Simulation summary

Within rev-vdW-DF2, InB2N3 [P63/mmc, hexagonal] is found to have a density of states within about 0.4 eV of the Fermi level of 0.403 states/eV per atom.
Within r2SCAN, ordered NbWSe2.5Te1.5 [P3m1, trigonal] is found to have a density of states within about 0.4 eV of the Fermi level of 0.401 states/eV per atom.
Within revTPSS, Mg10TlIn [C2, monoclinic] (-3.6% biaxial strain in the (001) plane, other dimensions held) is found to have a density of states within about 0.4 eV of the Fermi level of 0.373 states/eV per atom.
ZrMo5N6 [C2/m, monoclinic] was studied in PBE, where its density of states within about 0.4 eV of the Fermi level equals 0.391 states/eV per atom.
W2MoReS8 [P-6m2] (+3% shear strain between [1-100] and [0001]) was studied in r2SCAN, where its density of states within about 0.4 eV of the Fermi level equals 0.205 states/eV per atom, its spin polarisation near the Fermi level equals 45.77 % and its largest spin moment on one atom equals 0.728 μB.
ScMnCo [Amm2, orthorhombic] (-1% biaxial strain in the (100) plane) was studied in PBE (remark: doubtful), where its density of states within about 0.4 eV of the Fermi level equals 1.070 states/eV per atom, its spin polarisation near the Fermi level equals -0.34 %, its largest spin moment on one atom equals 2.144 μB, its energy relative to the unstrained cell equals 2.301 meV/atom and its mean in-plane stress, positive in tension equals -2.613 GPa.
FePt2Ni9 [P4/mmm, tetragonal] (-2% uniaxial strain along [001]) was studied in PBE, where its density of states within about 0.4 eV of the Fermi level equals 1.270 states/eV per atom, its spin polarisation near the Fermi level equals -54.30 %, its largest spin moment on one atom equals 2.896 μB, its energy relative to the unstrained cell equals 2.396 meV/atom and its uniaxial stress, positive in tension equals -3.000 GPa.
InAg7O4 [C2/m, monoclinic] (+0.75% biaxial strain in the (001) plane) was studied in PBEsol (remark: doubtful: the average over energy may be far from the value at the Fermi level itself, and can even change the other way), where its density of states within about 0.4 eV of the Fermi level equals 0.094 states/eV per atom.
VW3S8 [Pmm2] (at 8 GPa) was studied in rSCAN, where its density of states within about 0.4 eV of the Fermi level equals 0.211 states/eV per atom.
Within r²SCAN+D3(BJ), NbZr3Se8 [Pmm2, orthorhombic] (on the lattice of NbMo3Se8) (remark: doubtful: the average over energy may be far from the value at the Fermi level itself, and can even change the other way) is found to have a density of states within about 0.4 eV of the Fermi level of 0.442 states/eV per atom.
FeCoSn2 [P6/mmm] was studied in PBE, where its density of states within about 0.4 eV of the Fermi level equals 0.807 states/eV per atom, its spin polarisation near the Fermi level equals -11.95 % and its largest spin moment on one atom equals 1.915 μB.
Within revPBE, Hf4AlN3 [P63/mmc, hexagonal] (+1.5% biaxial strain in the (0001) plane) is found to have a density of states within about 0.4 eV of the Fermi level of 0.249 states/eV per atom.